Simulation summary

rutile (titanium dioxide), (110) slab, 12.9-Å-thick slab | PW91 (remark: doubtful: it includes the strain energy of another functional's geometry) | surface energy: 0.42 J/m²; vs measured: TiO2 (rutile, P42/mnm): mean surface energy 2.2 J/m² (calorimetry)
aluminum antimonide [F-43m], (110) slab, 4.4-Å-thick slab | GGA-PBEsol | surface energy: 0.54 J/m²
InGaSb2 [Cm], (010) surface, 8.6 Å film | PET-OMat-S (machine-learned potential) | surface energy: 0.25 J/m²
hcp Pt [P63/mmc], (11-20) surface, 8.3 Å film | GGA-PBE | surface energy: 1.80 J/m²; vs measured: Pt (phase not stated): mean surface energy 2.28 J/m² (at melting point)
Ag2GeS3 [Cmc21], (010) surface, 3.5 Å film | GGA-PBE | surface energy: 0.17 J/m²
wurtzite GaSb [P63mc], (10-10) surface, 7.5 Å film | PBE+D3(BJ) (remark: doubtful: it includes the strain energy of another functional's geometry) | surface energy: 0.58 J/m²
TiAl2 [Cmmm], (010) surface, 6.0 Å film | LDA | surface energy: 1.83 J/m²
yttrium oxide [Pbcn], (010) slab, 5.8-Å-thick slab | LDA (remark: doubtful: it includes the strain energy of another functional's geometry) | surface energy: 1.66 J/m²; vs measured: Y2O3 (cubic, Ia-3): mean surface energy 1.66 J/m² (surface enthalpy)
6H-zinc sulfide, (10-10) slab, 11.1-Å-thick slab | GGA-PBE | surface energy: 0.73 J/m²
Bi1 Li2 Nb1 O6 [R-3], (11-20) slab, 10.5-Å-thick slab | r²SCAN (remark: doubtful: it includes the strain energy of another functional's geometry) | surface energy: 1.08 J/m²
Ag1 Al3 [P2/c], (010) slab, 11.5-Å-thick slab | LDA (remark: doubtful: it includes the strain energy of another functional's geometry) | surface energy: 1.06 J/m²
hcp palladium, (0001) slab, 18.5-Å-thick slab | GGA-PBEsol (remark: doubtful: it includes the strain energy of another functional's geometry) | surface energy: 1.62 J/m²; vs measured: Pd (fcc, Fm-3m): mean surface energy 2.1 J/m²
ordered ZnS0.8Te0.2 [I-4m2], (100) slab, 3.9-Å-thick slab | r²SCAN (remark: doubtful: the cells may differ in a second way, such as a distortion that only some of them made, so their differences needn't come from the stated change) | surface energy: 0.36 J/m²
Al1 In2 N1 P2 [P3m1], (11-20) slab, 5.8-Å-thick slab | GGA-PBEsol | surface energy: 0.83 J/m²
Pb1 Sn1 Te4 Tl2 [C2/m], (100) slab, 7.4-Å-thick slab | PET-OMAD-S (machine-learned potential) | surface energy: 0.36 J/m²
C1 N1 Ti2 [R-3m], (11-20) slab, 6.1-Å-thick slab | GGA-PBE | surface energy: 3.12 J/m²
B1 Be1 Ti1 [P-6m2], (11-20) slab, 9.8-Å-thick slab | PET-OMAD-S (machine-learned potential) | surface energy: 3.44 J/m²
Al3 N1 P2 [P3m1], (11-20) slab, 7.2-Å-thick slab | PBE+D3(BJ) (remark: doubtful: it includes the strain energy of another functional's geometry) | surface energy: 0.81 J/m²
S3 Ta1 Tl1 [Pnma], (010) slab, 5.2-Å-thick slab | rev-vdW-DF2 (remark: doubtful: it includes the strain energy of another functional's geometry) | surface energy: 0.54 J/m²
ordered Hf0.5Ti0.5O2 [I-4m2], (100) slab, 7.8-Å-thick slab | GGA-PBE | surface energy: 0.64 J/m²
PbSn3O8 [Cmmm], (010) surface, 3.5 Å film | GGA-PBE | surface energy: 1.15 J/m²
Re1 S1 Te1 [F-43m], (001) slab, 15.3-Å-thick slab | PET-MAD-S 1.6 (machine-learned potential) | surface energy: 0.59 J/m²
Li2IrGa [F-43m], (110) surface, 8.4 Å film | SevenNet-0 (machine-learned potential) | surface energy: 0.82 J/m²
In1 N2 Y1 [I41/amd], (001) slab, 9.3-Å-thick slab | GGA-PBE (remark: doubtful: it includes the strain energy of another functional's geometry) | surface energy: 0.86 J/m²
C5 Hf6 [C2/m], (110) slab, 4.7-Å-thick slab | r²SCAN (remark: doubtful: it includes the strain energy of another functional's geometry) | surface energy: 3.01 J/m²
Al1 As2 Ga2 Sb1 [P3m1], (11-20) slab, 6.2-Å-thick slab | r²SCAN | surface energy: 0.69 J/m²
B1 vanadium carbide, (001) slab, 6.2-Å-thick slab | PET-OMat-S (machine-learned potential) | surface energy: 1.08 J/m²; vs measured: VC (Fm-3m): mean surface energy 1.35 J/m²
Al2 C1 S1 [R3m], (11-20) slab, 3.4-Å-thick slab | GGA-PBE (remark: doubtful: it includes the strain energy of another functional's geometry) | surface energy: 0.78 J/m²
ordered Zr0.5Ti0.5N [R-3m], (10-10) slab, 3.6-Å-thick slab | RPBE (remark: doubtful: it includes the strain energy of another functional's geometry) | surface energy: 2.45 J/m²
C1 N3 Zr4 [R-3m], (11-20) slab, 8.2-Å-thick slab | PET-OMAD-S (machine-learned potential) | surface energy: 2.99 J/m²
Mg4 S2 Se1 Te1 [P3m1], (11-20) slab, 8.4-Å-thick slab | PET-MAD-S 1.6 (machine-learned potential) | surface energy: 0.43 J/m²
NaIn [Fd-3m], (001) surface, 9.3 Å film | GGA-PBEsol (remark: doubtful: it includes the strain energy of another functional's geometry) | surface energy: 0.53 J/m²